Simulation summary

| formula | symmetry | theory | calculated band-gap energy [eV] |
|---|---|---|---|
| CNZr2 | R3m | BLYP | 0.0 |